First-principles data

Calculations on Na on Ga's site in wurtzite GaN (P63mc) (charge -1, spin 1/2, about Cs symmetry, nucleus: Ga with 4 N at 1.93 to 1.94 Å, 1.94 Å from the atom with the most spin, mean of 2 alike) with HSE06 (remark: the isotropic part lacks core polarization) yield a Fermi contact term for ⁶⁹Ga of -99.2 MHz and a dipolar hyperfine coupling T(⁶⁹Ga) (A∥ = A_iso + 2T) of 0.67 MHz.